First-principles data

PBEsol ΔSCF on r²SCAN+rVV10 geometries run on clean RuAl(110) surface, Al atom (bonded to 2 C, and to 2 Ru of the surface) of intact adsorbed AlHMe2, surface coverage 1.00 nm⁻² (remark: its lab check passed, but had no case like this; partly dissociated, with a bond stretched by over 18%; its calibration, in a metal, may not carry over; at best metastable, as a reacted form is lower) finished: core-level Al 2p3/2 binding energy (from the Fermi level, calibrated to one measured line) = 71.83 eV
r²SCAN ΔSCF on r²SCAN+rVV10 geometries run on amorphous Al2O3 with 7.2 OH groups/nm², surface Al atom (bonded to 5 O, and to O of the adsorbate; 2.0 Å below the adsorbate-free surface's top heavy atom) beside intact adsorbed iPrOH, surface coverage 0.90 nm⁻² (remark: one small patch, and a learned potential made the glass; the surface is metastable, as it has a lower form; its calibration, in a metal, may not carry over) finished: core-level Al 2p3/2 binding energy (from the vacuum level of the adsorbate-free surface, calibrated to one measured line) = 79.90 eV
PBEsol ΔSCF on r²SCAN+rVV10 geometries run on α-cristobalite SiO2(101) with 4.9 single silanols per nm², Al atom (in C6H19AlHfN3O2; bonded to 2 O, and to 2 O of the surface) of the adsorbed product of the step Al-O-H* + Hf(NMe2)4 → Al-O-Hf(NMe2)3* + HNMe2 (earlier: AlMe3 monomer binds at O-H and loses Me as CH4, then H2O replaces the grafted group's Me with OH, releasing CH4 (twice)), coverage 0.61 per nm² (remark: its lab check passed, but had no case like this; its calibration, in a metal, may not carry over; the product may have lower forms) finished: core-level Al 2p3/2 binding energy (from the vacuum level of the adsorbate-free surface, calibrated to one measured line) = 79.82 eV
PBEsol ΔSCF on r²SCAN+rVV10 geometries run on clean NiAl(110) surface, surface Al atom (bonded to 6 Ni and 4 Al, and to Cl of the adsorbate; level with the adsorbate-free surface's top heavy atom; one of 2 alike) beside reacted SiH3Cl (split into SiH3 (on Ni) and Cl (on Al and Ni)), surface coverage 1.08 nm⁻² (remark: its lab check passed, but had no case like this; its calibration, in a metal, may not carry over; other products may be lower) finished: core-level Al 2p3/2 binding energy (from the Fermi level, calibrated to one measured line) = 72.77 eV
HSE06 ΔSCF on r²SCAN+rVV10 geometries run on clean AlN(10-10) surface, surface Al atom (bonded to 4 N, and to Al of the adsorbate; 1.0 Å below the adsorbate-free surface's top heavy atom) beside reacted AlMe2Cl (split into CH3AlCl (on Al and N) and CH3 (on Al)), surface coverage 1.08 nm⁻² (remark: its lab check passed, but had no case like this; its calibration, in a metal, may not carry over; other products may be lower) finished: core-level Al 2p3/2 binding energy (from the vacuum level of the adsorbate-free surface, calibrated to one measured line) = 77.58 eV